[PBEsol] trigonal InGa4AlN6 (space group No. 156): enthalpy of formation = -0.59 eV per atom
[LDA] tetragonal SrMg3S4 (space group No. 123) (remark: doubtful: it includes the strain energy of another functional's geometry): enthalpy of formation = -1.65 eV per atom